Computed values

With r2SCAN+rVV10, we obtain for monoclinic ordered Hg<sub>0.4</sub>Cd<sub>0.4</sub>Zn<sub>0.2</sub>Te [No. 5] (temperature: 300) a r2SCAN BTE lattice thermal conductivity along c at 300 K of 0.91 W m-1 K-1.